DFT results

AuAl (space group P21/m), (100) surface, 12.8 Å film / PBE+D3(BJ) / work function Φ 4.44 eV